Calculated properties

DFT (r2SCAN) predicts that niobium dioxide (P2₁/c) has an intraband plasma frequency of 0.79 eV, a root mean square (RMS) electron velocity on the Fermi surface of 1.49 ×10⁵ m/s, a ρλ of 135 ×10⁻¹⁶ Ω m², a smallest principal plasma frequency of 0.66 eV, an ωp,max of 1.01 eV and a figure of merit ρλ along the optimal transport axis of 92.8 ×10⁻¹⁶ Ω m². DFT (r2SCAN) predicts that PtSiZr₄ (P4/mcc) has an intraband plasma frequency of 2.24 eV, a root mean square (RMS) electron velocity on the Fermi surface of 2.52 ×10⁵ m/s, a ρλ of 27.8 ×10⁻¹⁶ Ω m², a smallest principal plasma frequency of 1.83 eV, an ωp,max of 2.90 eV and a figure of merit ρλ along the optimal transport axis of 18.7 ×10⁻¹⁶ Ω m².